Computed values

According to PBE0-D3(BJ)//ωB97X-D3(BJ), the gas-phase dissociative ionization e⁻ + ZnMe(NCO) → Zn(NCO)⁺ + CH3 + 2 e⁻ (remark: not checked against measurements) has a thermodynamic threshold (T = 0 K) of 12.16 eV.
According to LAK on r2SCAN geometries, an In atom (neighbours O at 2.10, 2.12, 2.16, 2.18 and 2.26 Å; nearest metal Zn at 2.88 Å; 2.52 Å from the defect) at an O vacancy (charge +1; the missing O was bonded to 3 In; nearest metals In at 2.1 Å, In at 2.3 Å, In at 2.5 Å, Ga at 3.2 Å and Zn at 3.6 Å) in InGaZnO4 (amorphous, low density, 4.75 g/cm³) (remark: a learned potential made the glass; it may ionize in a larger cell; this form is never the stable one in HSE06) has a s-channel spin population in the atom's projector augmented-wave sphere of 0.021 electrons, a p-orbital spin population in the atom's PAW sphere of 0.004 electrons and a d-projected spin population within the atomic PAW sphere of 0.002 electrons.